Calculated properties

formula, system, theory, remark, result
the reaction Cu(hfac)2* + H* → Cu(hfac)* + Hhfac* on Al/Cu-terminated η2-CuAl(001) (axes b < c < a), "Hhfac: hexafluoroacetylacetone (enol), hfac: hexafluoroacetylacetonate", rev-vdW-DF2, this method puts whole depositions too far uphill, reaction energy (each species adsorbed separately) -1.18 eV
dissociation of adsorbed HCOOH to adsorbed HCO and OH on the Mo(110) surface with N(CH3)2 preadsorbed at a coverage of 4.5 nm⁻², 1.12 nm² of surface per periodic cell, r2SCAN+rVV10//rev-vdW-DF2, "not checked against measurements; the layer rearranges into a higher form than its reference, and a lower one may exist", reaction energy (each species adsorbed separately) -1.66 eV
the reaction Al(N(CH3)2)(Cp)* → Al(Cp)* + N(CH3)2* on Al-terminated NiAl(100), -, r2SCAN+rVV10//rev-vdW-DF2, "this method puts whole depositions too far uphill; an adsorbate's ring lies on the surface, and has nearly left its metal", reaction energy (each species adsorbed separately) 0.23 eV
"clean Si(001)-2×1, strained by +1.5% in its plane", "reaction Pb (adatom) + Si (top layer) → Pb (top layer) + Si (adatom) (an adatom's exchange into the top layer), 2.44 nm² cell", RPBE//r2SCAN+rVV10, not checked against measurements; a bare dimer is flat rather than buckled in some state; on this stretched face a flat dimer may be lower, "reaction energy 0.58 eV; reaction energy (to the product, at the best site found) 0.38 eV"
"Si3H8* → SiH3SiH2* + SiH3* on Cl-precovered, Si-terminated Mo3Si(110) (8.9 Cl/nm²)", 1.35 nm² of surface per periodic cell, RPBE//rev-vdW-DF2, "not checked against measurements; the layer rearranges into a higher form than its reference, and a lower one may exist", reaction energy (each species adsorbed separately) 3.11 eV
elementary step MoF2(ads) + H(ads) → MoF(ads) + HF(ads) on tetragonal MoSi2(110) (Mo/Si termination), -, rev-vdW-DF2, this method puts whole depositions too far uphill, reaction energy (each species adsorbed separately) 1.23 eV
dissociation of adsorbed CHCHCCHCHCHC into adsorbed CHCCHCHCHC and CH on Ni/Si-terminated NiSi(010) (lattice parameters b < a < c), -, r2SCAN+rVV10//rev-vdW-DF2, not checked against measurements; the surface itself rearranges, reaction energy (each species adsorbed separately) 0.35 eV
scission of surface-bound CCHCHCHCO into surface-bound CHCHCHC and CO on Ir(100), -, rev-vdW-DF2, not checked against measurements, reaction energy (each species adsorbed separately) -1.02 eV
the reaction AlCpCl* → Al(Cp)* + Cl* on Al/Ru-terminated RuAl(110), -, RPBE//rev-vdW-DF2, "this method puts whole depositions too far uphill; an adsorbate's ring lies on the surface, and has nearly left its metal", reaction energy (each species adsorbed separately) 0.67 eV
Ge(111) with one Br on each top Ge atom, "etch step (*Ge)3GeBr + Cl2(g) → (*Ge)2GeBrCl + *GeCl (Cl2 breaking the Ge-Ge back bond), simulation cell with a 1.25 nm² cross-section parallel to the surface", HSE06-D3(BJ)//r2SCAN+rVV10, not checked against measurements; an adsorbed atom ends beneath the surface, "reaction energy (from the separated reactants to the product, at the best site found) 0.80 eV"
the reaction CH4* → CH3* + H* on Si-terminated NiSi2(111) precovered with 5.2 CH3 per nm², 1.15 nm² cell, optB88-vdW//rev-vdW-DF2, not checked against measurements, reaction energy (each species adsorbed separately) -0.07 eV
unpassivated GaP(110) surface, "etch step (*P)2(*PH)GaBr → the surface without it + GaBr(g) (GaBr leaving; once the site has reacted with 1 HBr), simulation cell with a 1.25 nm² cross-section parallel to the surface", rev-vdW-DF2//r2SCAN+rVV10, not checked against measurements; it's only for a move to another site, "reaction energy (to the adsorbed products, before desorption) 1.53 eV"